## orthorhombic Au3GeLa4 in Pmm2
r2SCAN meta-GGA results
B_0: 67 GPa

## TbSeBr in Pmmn
r2SCAN+rVV10 results
B_0: 27 GPa

## orthorhombic MgNiTb in Cmcm
r2SCAN meta-GGA results
B_0: 60 GPa

## Ag16Hg8FeSn7Se8S24 in Cm
r2SCAN+rVV10 results
B_0: 51 GPa

## triclinic IrPd8Se15 in P1
r2SCAN+rVV10 results
B_0: 92 GPa

## hexagonal Co3Mn2Th in P6/mmm
r2SCAN meta-GGA results
B_0: 128 GPa

## Ni13Ir3 in Amm2
r2SCAN meta-GGA results
B_0: 234 GPa

## cubic InMg3Pt2 in Fd-3m
r2SCAN meta-GGA results
B_0: 94 GPa